Calculated properties

OFR2 run on Ir3PtNi4Si8 in Pm, monoclinic, neutral interstitial nickel (Ni_i), 32-atom supercell, referenced to the pure elements (remark: doubtful: it includes the strain energy of another functional's geometry) finished: formation energy = 0.26 eV
PBEsol run on SrMg5Bi4 in P-3m1, neutral Bi vacancy (4-fold site), 40-atom cell, from the pure elements finished: formation energy = 2.50 eV
PET-MAD-S 1.6 (machine-learned potential) run on TiPt3Se8 in P-3m1, trigonal, neutral titanium antisite on the platinum site (Ti_Pt) (site 2 of 2), 36-atom supercell, referenced to the pure elements (remark: doubtful: it includes the strain energy of another functional's geometry) finished: formation energy = -1.66 eV
HSE06+D3(BJ) run on ordered In0.75Ga0.25Te0.25Se0.75 in Pmn2_1, orthorhombic, neutral interstitial gallium (Ga_i), 32-atom supercell, referenced to the pure elements (remark: doubtful: it includes the strain energy of another functional's geometry) finished: formation energy = 1.29 eV
r2SCAN run on LaPd3S4 in Pm-3n, cubic, neutral boron in an interstitial position (B_i), 32-atom supercell, referenced to the pure elements finished: formation energy = 2.19 eV
r2SCAN run on YTaCo4B4 in P4/mmm, tetragonal, neutral boron vacancy (V_B) (4-fold site), 40-atom supercell, referenced to the pure elements finished: formation energy = 2.57 eV
r2SCAN run on SrZn4Ge3 in P4/mmm, tetragonal, neutral strontium vacancy (V_Sr), 32-atom supercell, referenced to the pure elements finished: formation energy = 2.85 eV
PET-OMat-S (machine-learned potential) run on LaHfP2 in R-3m, rhombohedral, neutral hafnium antisite on the lanthanum site (Hf_La), 28-atom supercell, referenced to the pure elements finished: formation energy = 1.58 eV
r2SCAN run on AgCu3 in P4/mmm, neutral Ag vacancy, 32-atom cell, Cu-rich finished: formation energy = 1.08 eV
HSE06 run on ordered In0.875Ga0.125Se, neutral selenium vacancy (V_Se) (site 1 of 4) in a sheet, 32-atom supercell, referenced to the pure elements (remark: doubtful: it includes the strain energy of another functional's geometry) finished: formation energy = 2.90 eV
PET-OMat-S+D3(BJ) (machine-learned potential) run on N2H3I3 in P2_1/m, monoclinic, neutral hydrogen vacancy (V_H) (site 1 of 2), 32-atom supercell, referenced to the pure elements finished: formation energy = 2.00 eV
HSE06+D3(BJ) run on HfSn4S6Se4 in P3m1, trigonal, neutral selenium vacancy (V_Se) (site 3 of 4), 45-atom supercell, referenced to the pure elements (remark: doubtful: it includes the strain energy of another functional's geometry) finished: formation energy = 1.76 eV
HSE06 run on Ti3MoRuCo in P4mm, tetragonal, neutral cobalt antisite on the ruthenium site (Co_Ru), 24-atom supercell, referenced to the pure elements (remark: doubtful: it includes the strain energy of another functional's geometry) finished: formation energy = 1.67 eV
r2SCAN run on MgIr4NiGa2 in P4/mmm, tetragonal, neutral iridium vacancy (V_Ir), 32-atom supercell, referenced to the pure elements finished: formation energy = 1.09 eV
PET-OMat-S (machine-learned potential) run on ordered WSnS3.5Se0.5 in Cm, monoclinic, neutral sulfur vacancy (V_S) (site 5 of 5), 36-atom supercell, referenced to the pure elements finished: formation energy = 1.37 eV
N12 run on HfCoIn5 in P4/mmm, tetragonal, neutral cobalt antisite on the indium site (Co_In) (12-fold site), 28-atom supercell, referenced to the pure elements (remark: doubtful: it includes the strain energy of another functional's geometry) finished: formation energy = -0.06 eV
r2SCAN run on Ni8Sb in I4/mmm, neutral Ni vacancy (next to 10 Ni and 2 Sb), 27-atom cell, Ni-rich finished: formation energy = 0.82 eV
optPBE-vdW run on Ga5AlPSb5 in P1, triclinic, neutral phosphorus antisite on the gallium site (P_Ga) (site 4 of 5), 24-atom supercell, referenced to the pure elements (remark: doubtful: it includes the strain energy of another functional's geometry) finished: formation energy = 1.63 eV
PBEsol run on SnGe7 in Imm2, neutral Sn vacancy, 32-atom cell, Ge-rich finished: formation energy = 2.39 eV
HSE06 run on MgTi2Pt2CuZn2 in P-4m2, tetragonal, neutral platinum vacancy (V_Pt) (8-fold site), 32-atom supercell, referenced to the pure elements (remark: doubtful: it includes the strain energy of another functional's geometry) finished: formation energy = 3.96 eV
PET-OMat-S+D3(BJ) (machine-learned potential) run on mercury selenide in Pnma, orthorhombic, neutral selenium antisite on the mercury site (Se_Hg), Hg-rich limit, 32-atom supercell finished: formation energy = 1.06 eV
r2SCAN run on ScGeSb3Te7 in P3m1, trigonal, neutral tellurium vacancy (V_Te) (site 4 of 7), 36-atom supercell, referenced to the pure elements (remark: doubtful: it includes the strain energy of another functional's geometry) finished: formation energy = 1.52 eV
PBEsol run on UIrSn in P-62m, hexagonal, neutral uranium antisite on the iridium site (U_Ir) (next to 6 Sn and 3 U), 27-atom supercell, referenced to the pure elements finished: formation energy = 2.64 eV
r2SCAN+SOC run on Pt5Ni3Si8 in Pm, monoclinic, neutral silicon vacancy (V_Si) (site 6 of 8), 32-atom supercell, referenced to the pure elements (remark: doubtful: it includes the strain energy of another functional's geometry) finished: formation energy = 0.77 eV
PBEsol run on PtCuAl6 in P4/mmm, tetragonal, neutral copper vacancy (V_Cu), 32-atom supercell, referenced to the pure elements finished: formation energy = 0.50 eV
r2SCAN-L run on UPdCu4 in F-43m, cubic, neutral palladium vacancy (V_Pd), 24-atom supercell, referenced to the pure elements (remark: doubtful: it includes the strain energy of another functional's geometry) finished: formation energy = 2.53 eV
r2SCAN run on Mg3Zn5O8 in R3m, neutral Zn vacancy (site 2 of 5), 48-atom cell, from the pure elements finished: formation energy = 6.24 eV
LDA run on La2Ni2Sn in P4/mbm, neutral La vacancy, 30-atom cell, from the pure elements (remark: doubtful: it includes the strain energy of another functional's geometry) finished: formation energy = 3.93 eV
PBEsol run on Mg2Ir2Si in P4/mbm, neutral Si vacancy, 40-atom cell, from the pure elements finished: formation energy = 2.56 eV
PBEsol run on CaZrTi2O7 in C2, neutral O interstitial, 33-atom cell, from the pure elements finished: formation energy = 0.54 eV
r2SCAN run on ordered Hf0.75Ti0.25O2 in P-43m, cubic, neutral interstitial hafnium (Hf_i), 24-atom supercell, referenced to the pure elements (remark: doubtful: two programs disagree under PBEsol) finished: formation energy = 3.76 eV
MACE-MPA-0 (machine-learned potential) run on Pu2Ir3Rh3B4 in P6/mmm, neutral Ir-on-Rh antisite, 24-atom cell, from the pure elements finished: formation energy = 0.03 eV